formula	space group	case	functional	remark	result
wurtzite AlN	P63mc	Hf–Hf defect pair (HfAl–HfAl), in its lowest form at each charge	hybrid DFT (HSE06)	the spin is unsure; not checked against measurements	relaxation volume in charge state 0 17.8 Å³; dE_f/dε for biaxial strain in the (001) plane, tension positive, q = 0 -469 meV/%; minimum ∂E_form/∂ε over orientations, uniaxial tension along [100] with lateral relaxation, charge state 0 -191 meV/%; strain sensitivity of the defect formation energy under [100] uniaxial tensile stress, signed maximum over orientations (q = 0) -117 meV/%
a-SiO2 with 4.1 surface OH sites per nm²	-	band of the bend of OH bonded to Si (mixed with the motion of the slab's own bonds; the higher in wavenumber of 2 such; one mode per cell) at the reacting site before the step O-H* + SiMe3Cl → O-SiMe2Cl* + CH4, 1.5 nm² cell	DFT (PBEsol)	such values missed their lab check in r2SCAN+rVV10; one small patch, and a learned potential made the glass; less sure, as it couples to atoms that were held	band position (harmonic approximation) 852 cm-1
4H-SiC	P63mc	N–vacancy defect pair (NC–VSi), on the hexagonal site of C and the quasi-cubic site of Si, net spin 2 μB at charge -1 and 1 μB at charge -2	DD-r2SCAN	such barriers missed their lab check, and real ones can be far lower	activation barrier for capture of an electron at charge -1, Marcus model 0.34 eV
gas-phase dissociation AsMe2(NEt2) → AsMe2 + NEt2	-	-	ωB97M-V//ωB97X-D3(BJ)	not checked against measurements	bond dissociation energy D_0 2.35 eV
Zn2SnO4 (P4122) with 6.25% of the Zn sites occupied by Si (1.5×10²¹ cm⁻³)	-	periodic array of neutral dopants, site beside 4 O, at the undoped r2SCAN lattice, site symmetry 2, no spin-orbit coupling	DFT (r2SCAN)	not checked against measurements; another form is close in energy, and other methods may prefer it	electron Fermi energy (EF − Ec) from the unperturbed host band structure at the same carrier concentration 1.912 eV; DOS(EF) of the pristine host under equivalent rigid-band electron doping 3.6e+21 per eV per cm³
HfZrO4	Pc	vacancy of O next to a vacancy of Zr, on the O site with 2 Hf + 2 Zr neighbours at a mean 2.19 Å, net spin 0 μB at charge +2 and 1 μB at charge +1, in a metastable form at charge +1	DD-r2SCAN	a lower electronic state was found; such values missed their lab check	E_rel (q = +2, from the q = +1 geometry) 2.60 eV; E_rel (q = +1, from the q = +2 geometry) 4.21 eV
fluorinated (111) surface of cubic bixbyite In2O3 with 3.4 bridging F atoms per nm²	-	surface In atom (bonded to 4 O and F, and to Cl of the adsorbate; 1.2 Å below the adsorbate-free surface's top heavy atom) beside reacted SiMe3Cl (split into C3H9FSi (with F from the slab, with no bond to the surface) and Cl (on In)), coverage 0.56 per nm²	PBEsol ΔSCF on r2SCAN+rVV10 geometries	its lab check passed, but had no case like this; its calibration, in a metal, may not carry over; other products may be lower	In 3d5/2 BE (vs. E_vac of the adsorbate-free surface, one-point calibration to experiment) 450.24 eV
aqueous cleavage of the Si-H bond of Si-H at a corner of a ten-atom cage cut from silicon and capped with H, as on a (111) face (a cluster model of silicon) by HF with H3O⁺	-	3 further explicit waters, etchant at 1 mol/L, its parts already together, direct path with no adduct	ωB97M-V/SMD//B3LYP-D4	this method missed its lab check	electronic complexation energy (reactant complex minus separated reactants) -23.3 kJ mol⁻¹; electronic energy of the transition state relative to the separated reactants (Si-F forms, Si-H breaks and H transfer) 89.3 kJ/mol; product complex (PC) electronic energy relative to infinitely separated reactants -67.3 kJ mol⁻¹
β-Si3N4(0001) (NH2: 6.0 nm⁻², NH: 6.0 nm⁻²)	-	band of the symmetric N-H stretch of weakly hydrogen-bonded NH2 bonded to Si (one mode per cell) at the reacting site after the step N-H* + Hf(NMe2)4 → N-Hf(NMe2)3* + HNMe2, 1.5 nm² cell	rev-vdW-DF2	the product may have lower forms	average interatomic distance in the bonds that stretch 1.020 Å
reaction CoCp2(g) + 2/3 Si3H8(g) → CoSi2(s) + 5 C2H2(g) + 8/3 H2(g)	-	-	RPBE//rev-vdW-DF2	this method missed its lab check, putting depositions too far uphill	ΔEel for the reaction 7.74 eV; free energy of reaction, ΔGr, at 200 °C and a partial pressure of 1 bar for each gas 3.16 eV; free energy of reaction, ΔGr, at 300 °C and a partial pressure of 1 bar for each gas 2.32 eV; free energy of reaction, ΔGr, at 400 °C and a partial pressure of 1 bar for each gas 1.47 eV
cubic Ta	Im-3m	randomly placed Sb atoms on Ta sites, 12.0 per 100 lattice sites	DFT (PBEsol)	-	density ρ 16.1 g/cm^3; volumetric strain with respect to the ideal crystal with an equal number of sites (error bar of at least 0.5 percentage points) 2.4 %
amorphous InGaZnO_x (In/Ga/Zn molar ratio 3/2/1)	-	O atom (bonded to 2 Ga and 1 Zn; 3.22 Å from the defect) at an O vacancy (charge 0; the missing O was bonded to 1 In, 1 Ga and 1 Zn; nearest metals Zn at 1.5 Å, Ga at 1.7 Å, In at 2.5 Å, In at 3.1 Å and Ga at 3.4 Å)	DFT (r2SCAN)	such values missed their lab check; a learned potential made the glass	oxygen-17 quadrupolar coupling C_Q 4.14 MHz; asymmetry parameter of the nuclear quadrupole interaction 0.68
monoclinic HfO2	P21/c	Lu on Hf's site next to Lu on Hf's site, net spin 0 μB at charge 0 and 1 μB at charge -1, in a metastable form at charge -1	DD-r2SCAN	one charge is never the lowest (negative U); the carrier changes its orbital on the way; one vibration describes it poorly; the host also self-traps holes; from an extrapolated curve; such barriers missed their lab check, and real ones can be far lower	classical hole capture barrier at charge -1 from the configuration coordinate diagram 0.80 eV; Marcus barrier height for hole trapping at the defect with charge -1 0.26 eV
gas-phase formation of ScHBr2 and SiHBrCl2 from ScBr3 and SiH2Cl2 via ligand exchange	-	-	r2SCAN-D4//ωB97X-D3(BJ)	not checked against measurements	298 K enthalpy of the transition structure for elementary step 1 of 2 on the singlet PES relative to infinitely separated reactants 38.1 kJ mol⁻¹
hexagonal Pd2Si	P-62m	Mo diffusion via vacancies, on Pd's site, paired with a vacancy of Pd	RPBE on r2SCAN geometries	not checked against measurements	impurity–vacancy binding energy (positive if attractive) 0.14 eV
cubic RuSi	Pm-3m	in uniaxial strain normal to (100), lateral lattice held	DFT (r2SCAN)	run without spin, though a magnetic state lies lower at the highest stress	dilatation at 1.2% applied strain in tension 1.2 %; dilatation at 3% applied strain in tension 3.0 %; dilatation at 6% applied strain in tension 6.0 %; dilatation at 9% applied strain in tension 9.0 %
anatase TiO2	-	Co-for-Ti substitution (CoTi), net spin 1 μB at charge 0 and 2 μB at charge -1, in a metastable form at charge -1	hybrid DFT (HSE06)	the same atoms are lower as another defect; a lower electronic state was found	ε(1−/0) − Ev 1.38 eV; Ec − ε(1−/0) 2.29 eV
HfO2/SiO2 on Si0.5Ge0.5(001) strained to Si	-	Si atom (bonded to 2 O at 1.64 to 1.66 Å, 1 Si at 2.31 Å and 1 Ge at 2.33 Å; bonded to the added O; 0.8 Å into the Si0.5Ge0.5 from the Si0.5Ge0.5/SiO2 interface at the channel's upper face) at a Si dangling bond (backed by one Ge, one O and one Si) with added OH (charge 0; 0.2 Å into the amorphous SiO2 from the Si0.5Ge0.5/SiO2 interface at the channel's upper face) in a stack	r2SCAN ΔSCF on HSE06 geometries	atoms' shifts narrowly missed their lab check; one small model of the interface; the alloy is an ordered stand-in; the frozen core made Si's shifts 12% too large in test molecules	Si 2p chemical shift relative to the same atom in the absence of the defect 0.50 eV
Nb2N	P-31m	Cl migration by the interstitial mechanism, at rest Cl takes a site of N and pushes that atom out, in the fastest direction, within the (001) plane, under 1 bar each of HCl and H2, as if the solution stayed dilute and no compound formed	r2SCAN + harmonic transition-state theory	not checked against measurements; the lowest interstitial has a host atom off its site, which may take a high barrier to reach; in the undisturbed crystal it would dissolve less, bind to vacancies more strongly and perhaps move faster; the small cell strains the saddle, raising its energy; reaching this path from the most stable site may cost more	common logarithm of the permeability coefficient in atoms per metre per second at 100 °C -59.8; common logarithm of the permeability coefficient in atoms per metre per second at 400 °C -25.9; common logarithm of the permeability coefficient in atoms per metre per second at 800 °C -10.1
NiF2(110)	-	reaction NiI* + F* + HI(g) → NiI2* + HF(g) at a top Ni atom (originally bonded to 5 F), 1.20 nm² cell	rev-vdW-DF2//r2SCAN+rVV10	not checked against measurements; its electronic state is in doubt	reaction energy for uptake of the ligand 0.35 eV
a-Al2O3/a-In3GaZn2O8 stack	-	added F atom (bonded to 1 Ga at 1.90 Å and 1 In at 2.24 Å with an angle of 111°; 1.2 Å into the amorphous In3GaZn2O8 from the interface) at an O vacancy with added F (charge +1; 1.2 Å into the amorphous In3GaZn2O8 from the interface) in a stack	PBEsol ΔSCF on HSE06 geometries	atoms' shifts narrowly missed their lab check; one small model of the interface	XPS binding energy of F 1s from the valence-band edge of amorphous In3GaZn2O8, with single-line calibration to experiment 683.95 eV
bare wurtzite ZnO(10-10)	-	surface Zn atom (bonded to 3 O, and to C of the adsorbate; 0.3 Å above the adsorbate-free surface's top heavy atom) beside the adsorbed product of the step AlMe2(OiPr) → AlMe(OiPr)* + Me*, coverage 0.75 per nm²	r2SCAN ΔSCF on r2SCAN+rVV10 geometries	its lab check passed, but had no case like this; the product may have lower forms	XPS chemical shift of Zn 2p3/2 from the substrate component -0.08 eV; ΔBE_initial(Zn 2p3/2) vs. substrate peak 0.11 eV; final-state relaxation term in BE(Zn 2p3/2) − BE(substrate Zn 2p3/2) -0.19 eV
dissociation of adsorbed HCOOH into adsorbed HCO and adsorbed OH on Ru(10-15) bearing 1.2 1,3-cyclohexadiene molecules per nm²	-	1.69 nm² cell, chd: 1,3-cyclohexadiene	RPBE//rev-vdW-DF2	-	energy barrier for the surface reaction from the adsorbed initial state 0.39 eV; transition-state energy relative to the separately adsorbed products 0.69 eV
amorphous indium-gallium oxide (1:5 In:Ga)	-	O atom (bonded to 2 In and 1 Ga; to 3 In and 1 Ga without the defect; 3.63 Å from the defect) at interstitial H (charge +1; as a hydroxyl; nearest metals Ga at 2.3 Å, In at 2.6 Å, Ga at 2.7 Å, In at 2.9 Å and In at 2.9 Å)	DFT (r2SCAN)	such values missed their lab check; a learned potential made the glass	oxygen-17 quadrupolar coupling C_Q 4.80 MHz; asymmetry parameter of the nuclear quadrupole interaction 0.27